Calculated properties

crystal  system  method  remark  result
Pd_6 cluster adsorbed on Ru(0001)  lowest form found, unreacted with the surface  r²SCAN+rVV10  this method missed its lab check; a larger cell may hold a lower, longer shape; this method wrongly makes the bulk metal magnetic  E/atom above the bulk metal -0.03 eV
a-Si:H supercell of composition H₁₂Si₁₀₈ (hydrogen atomic fraction 10%)  reaction Si-H + H2 → Si-H + H2 of one molecule with one Si-H bond, at one 1.49 Å bond picked for a low transition state, with the attacked Si bonded to 2 H and 2 Si, and the leaving H to 1 Si  PBE0-D3(BJ) on r²SCAN+rVV10 geometries  barely checked against measurements; a learned potential made the glass; other bonds change too; some cells of the glass have a lower form; probably about 0.2 eV too low, to judge by coupled cluster on molecules; the highest of 2 saddles; a higher saddle may lie on the way  energy of the activated complex relative to the free gas and the bare glass 1.86 eV